learned potential, on a structure that it relaxed and DFT didn't predicts that Mn2Os3Si(0 1 0) surface (Immm) (slab: large) has a ΔE_N* (MLFF energy and relaxation, not DFT-relaxed) of -1.05 eV, a ΔE_O* (MLFF energy and relaxation, not DFT-relaxed) of -0.23 eV and a MLIP-predicted adsorption energy difference (N minus O) at the MLIP-optimized geometry without DFT reoptimization of -0.82 eV. learned potential, on a structure that it relaxed and DFT didn't gives Y9Bi2RuSe6(2-1-16) surface (R-3) a ΔE_N* (MLFF energy and relaxation, not DFT-relaxed) of -1.87 eV. learned potential, on a structure that it relaxed and DFT didn't predicts that Ti4O5(0 0 1) surface (I4/m) has a ΔE_N* (MLFF energy and relaxation, not DFT-relaxed) of 0.30 eV. learned potential, on a structure that it relaxed and DFT didn't gives CoNi2OsRhIr2Pt3(0 0 1) surface (P4mm) (slab: large) a ΔE_N* (MLFF energy and relaxation, not DFT-relaxed) of -0.38 eV, a ΔE_O* (MLFF energy and relaxation, not DFT-relaxed) of 0.28 eV and a MLIP-predicted adsorption energy difference (N minus O) at the MLIP-optimized geometry without DFT reoptimization of -0.66 eV.